First-principles data

Calculations on the complex formed by a C antisite on the Si site and the C self-interstitial in 4H-SiC in P6₃mc, No. 186 (4H polytype, charge -1, spin 1/2, on the quasi-cubic site of Si, about Cs symmetry, nucleus: C with 3 C at 1.43 to 1.58 Å, part of the defect, 1.43 Å from the atom with the most spin) with PBEsol on HSE06 geometries yield an isotropic ¹³C hyperfine coupling constant of -10.5 MHz, a ¹³C anisotropic hyperfine parameter b (A∥ = a + 2b) of -0.73 MHz and a site spin magnetisation (Voronoi-cell integration) of 0.004 electrons. With DFT (r2SCAN), we obtain for an O atom (bonded to 3 In and 1 Zn; 2.68 Å from the defect) at an O vacancy (charge +2; the missing O was bonded to 4 In; nearest metals In at 2.4 Å, In at 2.5 Å, In at 2.5 Å, In at 2.7 Å and Zn at 3.5 Å) in a-In-Zn-O (cation ratio In:Zn = 2:1) (remark: not checked against measurements; a learned potential made the glass; without the cell's charged background, about 0.2 eV higher per unit of positive charge; with the core hole its sign may differ) an initial-state chemical shift of the O 1s binding energy from its mean in the defect-free film of 0.56 eV and an initial-state chemical shift of the O 1s XPS binding energy from the same atom's defect-free value of 0.35 eV. With rev-vdW-DF2, we obtain for the band of the antisymmetric Si-C stretch of C bonded to four Si (mixed with the rock of SiH2 bonded to C and Cl; the higher in wavenumber of 2 such; one mode per cell) at the reacting site after the step SiH2Cl2(g) → SiH2Cl* + Cl* (at the two atoms of one dimer (bare Si and bare C)) on otherwise H-passivated Si(001)-(2×1) surface (2.4 nm² supercell) (remark: not checked against measurements; the product may have lower forms) an infrared band strength per cell for out-of-plane polarisation of 0.1 km/mol. With r2SCAN + T-matrix and Boltzmann transport, we obtain for interstitial Al in zinc-blende BP in F-43m (charge +2, 1 unpaired electron, no free-carrier scattering, 1e20 defects/cm³) (remark: this method missed its lab check on dopants that give free carriers; leaves out scattering by the defect's spin or reorientation; the force constants are rough; sensitive to a small gap between the defect's levels) a lattice thermal conductivity (T = 300 K, boundary mean free path Λ_b = 20 nm) of 25.3 W m⁻¹ K⁻¹, a lattice thermal conductivity (T = 300 K, boundary mean free path Λ_b = 100 nm) of 55.4 W m⁻¹ K⁻¹ and a lattice thermal conductivity (T = 300 K, boundary mean free path Λ_b = 1000 nm) of 113 W m⁻¹ K⁻¹. With r2SCAN on HSE06 geometries, we obtain for the complex formed by F replacing N and Mn replacing Ga in Ga1 N1 (charge -1, spin 5/2, about C1 symmetry, nucleus: Ga with 3 N at 2.00 to 2.06 Å, 3.08 Å from the atom with the most spin) a ⁶⁹Ga quadrupole coupling constant of -23.1 MHz and a site spin magnetisation (Voronoi-cell integration) of 0.005 electrons. Calculations on interstitial Ir in TiSi in Pnma with RPBE on r2SCAN geometries (remark: not checked against measurements) yield a heat of solution of Ir from bulk iridium of 2.86 eV. Calculations on interstitial H near the interface of HfO2 on Ge(001) (0.1 Å into the Ge from interface 2, the lower (001) face of Ge against HfO2, bonded to 1 O at charge +1, bonded to 1 O at charge -1) with hybrid DFT (HSE06) (remark: one site in one model; the H stays a proton, with its electrons on the stack's own atoms) yield a total spin magnetisation in charge state -1 of 0.00 μ_B, a H–O bond length, the shortest bond of the H atom, in charge state -1 of 0.970 Å and an IAO charge of the H atom, charge state -1 of 0.38 e. Calculations on the band of the Si-O stretch of OH bonded to Si (mixed with the motion of the slab's own bonds; the lower in wavenumber of 2 such; 2 modes per cell) at the reacting site after the step O-H* + SiMe3(NC4H8) → O-SiMe2(NC4H8)* + CH4 on Q³ α-cristobalite SiO₂(101) surface (4.9 SiOH nm⁻²) (1.6 nm² supercell) with r2SCAN+rVV10 (remark: the product may have lower forms) yield an average length of the stretching bonds of 1.629 Å, a Cartesian spring constant between the bonded atoms along the internuclear axis of 26.2 eV/Å² and a weight of the assigned motion in the band of 65 %. With RPBE on rescaled r2SCAN geometries, we obtain for a freestanding 0.48-nm-diameter nanowire oriented along the [101̄0] direction of Al3 Cu2 in P3̄m1, No. 164 (modeled as a periodic Al₅Cu₄ cell of 9 atoms) (remark: this method missed its lab check on elements' work functions; partly reconstructed from the ideal cut) a work function of 4.03 eV. With hybrid DFT (HSE06), we obtain for an Al interstitial in Ga1 P1 (net charge +1 e) a shortest Al–P interatomic distance of 2.32 Å, an Al–P stretching force constant for the nearest P atom of 8.2 eV/Å², a d(Al–P) for the 2nd–4th nearest P atoms of 2.43 Å, an Al–P stretching force constant for the 2nd to 4th nearest P atoms of 5.1 eV/Å², a shortest Al–Ga interatomic distance of 2.56 Å and an Al–Ga stretching force constant for the nearest Ga atom of 4.9 eV/Å². With r2SCAN+rVV10, we obtain for polar orthorhombic (Pca21) Hf0.25Zr0.75O2 with Al on 6.25% of the cation sites and compensating vacancies on 1.56% of the O sites (stress-free, one quasi-random Zr23Hf7Al2O63 cell, uniform polarization reversal through the tetragonal structure) a mean anion displacement relative to the cations of 0.424 Å and an effective charge of an anion over its travel of -1.97 e. Calculations on the etch reaction SnF4(s) + 4 Htfac(g) → Sn(tfac)4(g) + 4 HF(g) (tfac = trifluoroacetylacetonate) of bulk SnF4 in I4/mmm with HSE06-D3(BJ)//r2SCAN+rVV10 (remark: only r2SCAN+rVV10 has a lab check's verdict) yield an energy change of the overall reaction per etched atom of 1.89 eV. Calculations on a Ga-site vacancy close to the HfO₂/GaN(0001) interface (3.5 Å into GaN from interface 1, Ga-polarity (0001) face of GaN touching HfO₂, 4 bonds to N) with DFT (r2SCAN) (remark: one site in one model; a lower electronic state wasn't relaxed; the defect moves or rebonds away from this site; includes a wider rearrangement of the stack; a broken-symmetry spin state; the same calculation in HSE06 missed its lab check) yield an effective correlation energy U_eff at charge state +1 of -0.79 eV. With hybrid DFT (HSE06), we obtain for an Al vacancy near the interface of pseudomorphic Al0.5Ga0.5N on GaN(0001) (4.1 Å into the Al0.5Ga0.5N from interface 1, the Ga face, (0001), of GaN against Al0.5Ga0.5N, at a site bonded to 4 N) (remark: one site in one model; the defect moves or rebonds away from this site; not converged with the cell's size; this method missed its lab check; includes rebonding) a ΔQ (+3/0) of 11.5 amu^½ Å. With r2SCAN+rVV10, we obtain for a Ta atom (in C6H18N3Ta; bonded to 3 N, and to 2 O of the surface) of the adsorbed product of the step O-H* + O-Ta(NMe2)4* → (O)2Ta(NMe2)3* + HNMe2 (earlier: Ta(NMe2)5 binds at O-H and loses NMe2 as HNMe2) on amorphous InGaZnO4 with 6.9 OH per nm² (coverage 0.86 per nm²) (remark: one small patch, and a learned potential made the glass; the surface is metastable, as it has a lower form; the product may have lower forms) a shortest Ta–N bond of 1.94 Å, a Ta-N bond length (max) of 2.01 Å, a shortest Ta–O_surf bond distance of 1.99 Å, a length of the longest bond from tantalum to surface oxygen of 2.02 Å and a vertical offset Δz from the highest non-H atom of the pre-adsorption surface of 0.9 Å. With DD-PBE0, we obtain for amorphous indium germanium oxide (In:Ge = 5:1 in atomic ratio) with interstitial hydrogen (mean over samples) (remark: a learned potential made the glass; not checked against measurements) an E_c − E(+1/-1) between the ground-state sites of the two charge states (q = -1: hydride only) of -0.89 eV. Calculations on the aqueous cleavage of the Si-Si bond of SiH2-SiH2 in the ring SiH2(SiH2)5 (a cluster model of amorphous silicon) by HF (1 M etchant, 3 more waters treated explicitly, associative channel) with PBE0-D3(BJ)/SMD//B3LYP-D4 (remark: this method missed its lab check) yield a ΔG(separated reactants → reactant complex) at 25 °C of 25.3 kJ mol⁻¹, a G(adduct intermediate) − G(separated reactants) at 25 °C of 78.7 kJ mol⁻¹, a G(TS2) − G(separated reactants) for Si–Si cleavage with H transfer at 25 °C of 106.2 kJ mol⁻¹ and a ΔG of the product complex vs. separated reactants (25 °C) of -16.4 kJ mol⁻¹. With HSE06 at r2SCAN's lattice, we obtain for the complex formed by Li replacing Ga and N replacing O in β-Ga₂O₃ in C2/m, No. 12 (charge +2, at a 3-fold site of O and a 4-fold site of Ga, C1 symmetry, local vibrational mode: the highest of 3) (remark: its lab check passed, but had no case like this) an ω_harm (80-site cell, 1 k-point) of 1187 cm⁻¹. Calculations on an O atom (neighbours Ga at 1.84 Å (which has 4 O), Ga at 1.84 Å (4 O), Ga at 1.96 Å (5 O); 2.37 Å from the defect) at an O vacancy (charge +2; the missing O was bonded to 3 Ga; nearest metals Ga at 2.1 Å, Ga at 2.3 Å, Ga at 2.7 Å, Ga at 2.7 Å and Ga at 3.8 Å) in amorphous In-Ga oxide (In:Ga = 1:5) (1 eV broadening, energy scale calibrated to ZnO's measured peak) with LAK with a full core hole on r2SCAN geometries (remark: such values missed their lab check; a learned potential made the glass) yield an oxygen K-edge photoabsorption onset (defined by σ reaching 0.25 Mb) of 532.49 eV, a centre of gravity of the oxygen K-edge X-ray absorption spectrum over 528–548 eV of 539.16 eV, an E_peak (O K-edge XAS, peak 1 of 2) of 535.3 eV and a position of the 2nd of 2 oxygen K-edge absorption peaks of 541.4 eV. With r2SCAN on HSE06 geometries, we obtain for the complex formed by N replacing P and an In vacancy in In1 P1 (charge -2, spin 1/2, about Cs symmetry, nucleus: P with 4 In at 2.56 to 2.58 Å, 4.04 Å from the atom with the most spin) (remark: the isotropic part lacks core polarization) an isotropic ³¹P hyperfine coupling constant of 38.8 MHz and an axial hyperfine parameter b of phosphorus-31 (with A∥ = a + 2b) of 15.5 MHz. With RPBE on rescaled r2SCAN geometries, we obtain for B trapped at a vacancy of Au in AuAl2 in Fm-3m (B next to 8 Al) (remark: not checked against measurements; the lowest interstitial has a host atom off its site, which may take a high barrier to reach) a ZPE-uncorrected E_bind(B_i–vacancy) with attraction taken as positive of 3.32 eV and a trapping energy of interstitial boron at the vacancy (positive if trapping is favourable, including r2SCAN zero-point energy) of 3.32 eV. With r2SCAN+rVV10//rev-vdW-DF2, we obtain for Ru(Me-amd) adsorbed on Ru(10-15) precovered with 13.3 O per nm² (1.35 nm² cell, Me-amd: N,N'-dimethylacetamidinate) (remark: the same calculation in rev-vdW-DF2 missed its lab check on clean surfaces; the layer rearranges into a higher form than its reference, and a lower one may exist; the search may have missed a lower arrangement of the layer; it binds differently on the clean surface) a ΔE_ads relative to the clean surface (positive = weaker adsorption) of 1.85 eV. Calculations on adsorbed CHCHCCO on Ir(100) with rev-vdW-DF2 (remark: this method missed its lab check) yield a reaction energy to form it from the gases CH₄, H₂O and H₂ of 3.73 eV. Calculations on the band of the skeletal bend at C bonded to C and three F (mixed with the skeletal bend at C bonded to C and two O; the 3rd highest in wavenumber of 4 such; 3 modes per cell) at the reacting site after the step OH* + CF3COOH → O2CCF3* + H2O on hydroxylated monoclinic HfO2(-111), with 2.3 terminal OH and 2.3 bridging OH per nm² (1.3 nm² cell) with r2SCAN+rVV10 (remark: the product may have lower forms) yield a weight of the assigned motion in the band of 44 %. With HSE06 on r2SCAN+rVV10 geometries, we obtain for (Mg, Hf)-codoped AlN in the rocksalt structure (12.5% and 12.5% of cation sites, respectively) (fully relaxed, single Al₃₆Mg₆Hf₆N₄₈ SQS) (remark: the same calculation in r2SCAN+rVV10 missed its lab check) a relative energy with respect to the wurtzite phase of 139.3 meV per formula unit. With DFT (r2SCAN), we obtain for an O atom (bonded to 3 In and 1 Zn; 3.87 Å from the defect) at interstitial H (charge +1; as a hydroxyl; nearest metals In at 2.6 Å, In at 2.6 Å, In at 2.6 Å, Ga at 2.7 Å and In at 2.8 Å) in amorphous In-Ga-Zn oxide (In:Ga:Zn = 3:1:1) (remark: not checked against measurements; a learned potential made the glass; includes a lasting rearrangement of the glass; without the cell's charged background, about 0.2 eV higher per unit of positive charge; with the core hole its sign may differ) an initial-state chemical shift of the O 1s binding energy from its mean in the defect-free film of 0.40 eV and an initial-state chemical shift of the O 1s XPS binding energy from the same atom's defect-free value of 0.31 eV. Calculations on Ge replacing N in N1 W1 in Pm3̄m, No. 221 (chemical potentials bounded by the elemental phases or spontaneous vacancy formation, competing compounds not considered) with PBEsol on r2SCAN geometries (remark: not checked against measurements) yield a solution energy of Ge under W-rich conditions, relative to bulk Ge of 3.65 eV and a solution energy of Ge under N-rich conditions, relative to bulk Ge of 4.74 eV. With PBEsol ΔSCF on r2SCAN+rVV10 geometries, we obtain for a C atom (in CH3; bonded to 3 H, and to 3 Ta of the surface; one of 2 alike) of reacted GaMe3 (split into CH3Ga (on Ta) and 2 × CH3 (on Ta)) on adsorbate-free Ta (110) facet (surface concentration Γ = 0.81 nm⁻²) (remark: its lab check passed, but had no case like this; other products may be lower) a C 1s core-level binding energy (CLBE, Fermi-level reference, aligned to one measured peak) of 284.37 eV. Calculations on oxygen interstitial defect in amorphous In-Ga-Zn oxide of metal composition In:Ga:Zn = 1:4:1 (site hosting a peroxo group at defect charge 0, one O having Ga and In neighbors at 1.94 and 2.22 Å respectively, its partner two Ga at 1.93 and 2.27 Å) with HISS (remark: a learned potential made the glass; not checked against measurements, and a related check on crystals missed; a single hole may be bound too weakly; one site in one model; a lower form of another sort isn't counted) yield a (0/-) thermodynamic transition level below the conduction band edge of 2.10 eV, a (-/2-) thermodynamic transition level below the conduction band edge of 2.36 eV, a (0/-) thermodynamic transition level above the valence band edge of 1.92 eV and a (-/2-) thermodynamic transition level above the valence band edge of 1.66 eV. With hybrid DFT (HSE06), we obtain for the complex formed by Ti replacing In and an In vacancy in bixbyite In₂O₃ in Ia3̄, No. 206 (first In site 6-coordinate by O, mean 2.18 Å, second In site 6-coordinate by O, mean 2.19 Å, spin-only moments 1 μB (charge -1) and 0 μB (charge -2), charge -1 in a higher-lying local minimum) (remark: one charge is never the lowest (negative U)) a (-/2-) thermodynamic transition level above the valence band edge of 1.46 eV and a (-/2-) thermodynamic transition level below the conduction band edge of 1.14 eV. Calculations on the surface reaction Mo(PF₃)₆_ads → Mo(PF₃)₅_ads + PF₃_ads on Mo(110) with an I precoverage of 3.4 × 10¹⁴ atoms/cm² (1.75 nm² surface supercell) with rev-vdW-DF2 (remark: this method puts whole depositions too far uphill; a ligand is bound by another atom than usual; an adsorbed state may be short-lived) yield a ΔE_rxn (species adsorbed separately) of -1.91 eV. Calculations on interstitial O near the Al₂O₃/Al₀.₂₅Ga₀.₇₅N(0001) interface (3.8 Angstrom into the amorphous Al₂O₃ layer from interface 1, the Ga-face (0001) Al₀.₂₅Ga₀.₇₅N/Al₂O₃ interface, 0 state bonded to 2 Al + 1 O, -2 state bonded to 3 Al) with HISS (remark: one site in one model; shallow levels aren't counted) yield a thermodynamically stable charge state for E_F at the Al₀.₂₅Ga₀.₇₅N valence band maximum of 0.00 e and a q(E_F = E_CBM), Al₀.₂₅Ga₀.₇₅N of -2 e.